Simulation summary

r2SCAN meta-GGA run on ZrTa2Ga2 (P4/mbm, no. 127) finished: mean imaginary dielectric constant ε₂ due to interband transitions at wavelengths of 800 to 2500 nm = 25
r²SCAN+rVV10 run on HoZrSb (I4/mmm, no. 139) finished: mean imaginary dielectric constant ε₂ due to interband transitions at wavelengths of 800 to 2500 nm = 25
r²SCAN+rVV10 run on SmGaSb2 (C2221, no. 20) finished: mean imaginary dielectric constant ε₂ due to interband transitions at wavelengths of 800 to 2500 nm = 23
r2SCAN meta-GGA run on NbB3 (C2/c, no. 15) finished: mean imaginary dielectric constant ε₂ due to interband transitions at wavelengths of 800 to 2500 nm = 48
r2SCAN meta-GGA run on B82-Zr2Al (P63/mmc) finished: mean imaginary dielectric constant ε₂ due to interband transitions at wavelengths of 800 to 2500 nm = 24
r2SCAN meta-GGA run on ScNiRhPd (Pmmm) finished: mean imaginary dielectric constant ε₂ due to interband transitions at wavelengths of 800 to 2500 nm = 30
r2SCAN meta-GGA run on LaIrSn (P-62m, no. 189) finished: mean imaginary dielectric constant ε₂ due to interband transitions at wavelengths of 800 to 2500 nm = 22
r2SCAN meta-GGA run on Sc2Pd9Au (P4/mmm, no. 123) finished: mean imaginary dielectric constant ε₂ due to interband transitions at wavelengths of 800 to 2500 nm = 35
r2SCAN meta-GGA run on CaScAu2Si2 (P-6m2, no. 187) finished: mean imaginary dielectric constant ε₂ due to interband transitions at wavelengths of 800 to 2500 nm = 19
r2SCAN meta-GGA run on La2Zn2Sn3 (Cmcm, no. 63) finished: mean imaginary dielectric constant ε₂ due to interband transitions at wavelengths of 800 to 2500 nm = 40
r²SCAN+rVV10 run on La3PtTe2 (I4/mmm, no. 139) finished: mean imaginary dielectric constant ε₂ due to interband transitions at wavelengths of 800 to 2500 nm = 10
r2SCAN meta-GGA run on SrZrPd2Sb2 (P-3m1, no. 164) finished: mean imaginary dielectric constant ε₂ due to interband transitions at wavelengths of 800 to 2500 nm = 9.0